r2SCAN gives NiRhPd (I4mm, no. 107) an interband ε2 (3 eV) of 12 and an interband ε2 (5 eV) of 5.0. r2SCAN gives BaIrSi₂ (C222₁, no. 20) a states at the Fermi level of 0.38 per eV per atom. HSE06 predicts that MnTi₂S₄ (C2/m, no. 12) has a computed band gap of 0.71 eV. r2SCAN predicts that Ti₄AuAlC₂ (P-6m2, no. 187) has a states at the Fermi level of 0.57 per eV per atom. r2SCAN predicts that Ca₂SnSbN (P4/mmm, no. 123) has a mean Bader basin volume (Ca) of 13.7 Å³, a mean Bader basin volume (Sn) of 26.0 Å³, a mean Bader basin volume (Sb) of 42.4 Å³ and a mean Bader basin volume (N) of 16.2 Å³. r2SCAN+U gives AgPuO(PO₄) (C2/c, no. 15) a volume of 15.1 Å³ per atom. r2SCAN predicts that Na2LiCe3S6 (C2/m) has a magnetisation of 0.12 T. HSE06 predicts that LiPaSe₂ (R-3m, no. 166) has a computed band gap of 0.00 eV.